Calculated properties

Mg on B's site next to Mg on B's site in BN (F-43m) (charge 0, spin 1, about C2v symmetry, nucleus: Mg with 4 N at 1.81 to 1.86 Å, part of the defect, 1.86 Å from the atom with the most spin, mean of 2 alike) was studied in DD-PBE0 on HSE06 geometries (remark: probably depends on the cell's size; the isotropic part lacks core polarization), where its isotropic HFCC of magnesium-25 equals 5.19 MHz and its ²⁵Mg axial hyperfine parameter b (A∥ = a + 2b) equals -0.68 MHz.
Within PBEsol on HSE06 geometries, magnesium on the silicon site adjacent to phosphorus on the carbon site (Mg_{Si}–P_{C}) in 4H-silicon carbide (P63mc) (4H polytype, charge 0, spin 1/2, on the quasi-cubic site of C and the quasi-cubic site of Si, about Cs symmetry, nucleus: Mg with 4 C at 2.03 to 2.53 Å and 1 P at 2.34 Å, part of the defect, 2.13 Å from the atom with the most spin) (remark: the isotropic part lacks core polarization) is found to have an isotropic HFCC of magnesium-25 of 1.94 MHz and a ²⁵Mg axial hyperfine parameter b (A∥ = a + 2b) of -2.42 MHz.
Within r2SCAN on HSE06 geometries, fluorine on the oxygen site adjacent to nitrogen on the oxygen site (F_{O}–N_{O}) in periclase (magnesium oxide) (charge +1, spin 1/2, about C2 symmetry, nucleus: Mg with 4 O at 2.02 to 2.10 Å, 1 N at 2.10 Å and 1 F at 2.25 Å, 2.1 Å from the atom with the most spin, mean of 2 alike) (remark: the isotropic part lacks core polarization) is found to have an isotropic HFCC of magnesium-25 of 3.10 MHz and a ²⁵Mg axial hyperfine parameter b (A∥ = a + 2b) of -0.33 MHz.
Within HSE06, Mg on Al's site next to Sc on Al's site in wurtzite AlN (P63mc) (charge 0, spin 1/2, about Cs symmetry, nucleus: Mg with 4 N at 1.99 to 2.21 Å, part of the defect, 2.21 Å from the atom with the most spin) (remark: the isotropic part lacks core polarization) is found to have an isotropic HFCC of magnesium-25 of 9.32 MHz and a ²⁵Mg axial hyperfine parameter b (A∥ = a + 2b) of -1.78 MHz.
Magnesium on the hafnium site adjacent to sulfur on the oxygen site (Mg_{Hf}–S_{O}) in m-hafnium oxide (charge -1, spin 1/2, on the O site with 3 Hf at a mean 2.08 Å, about C1 symmetry, nucleus: Mg with 4 O at 1.95 to 2.21 Å and 1 S at 2.36 Å, part of the defect, 2.36 Å from the atom with the most spin) was studied in r2SCAN on HSE06 geometries (remark: this charge is never the stable one; the isotropic part lacks core polarization), where its isotropic HFCC of magnesium-25 equals -1.05 MHz and its ²⁵Mg axial hyperfine parameter b (A∥ = a + 2b) equals -0.45 MHz.
Within PBEsol on HSE06 geometries, magnesium on the gallium site adjacent to a missing arsenic atom (Mg_{Ga}–v_{As}) in zinc-blende gallium arsenide (charge +1, spin 1/2, about C3v symmetry, nucleus: Mg with 3 As at 2.55 to 2.56 Å, part of the defect, 4.09 Å from the atom with the most spin) (remark: this charge is never the stable one; not fully relaxed; the isotropic part lacks core polarization) is found to have an isotropic HFCC of magnesium-25 of -5.09 MHz and a ²⁵Mg axial hyperfine parameter b (A∥ = a + 2b) of -1.14 MHz.
Within PBEsol on HSE06 geometries, Mg on Zr's site next to a vacancy of O in monoclinic ZrO2 (P21/c) (charge +1, spin 1/2, on the O site with 3 Zr at a mean 2.09 Å, about C1 symmetry, nucleus: Mg with 6 O at 2.06 to 2.19 Å, part of the defect, 2.19 Å from the atom with the most spin) (remark: this charge is never the stable one; the isotropic part lacks core polarization) is found to have an isotropic HFCC of magnesium-25 of 2.26 MHz and a ²⁵Mg axial hyperfine parameter b (A∥ = a + 2b) of -0.25 MHz.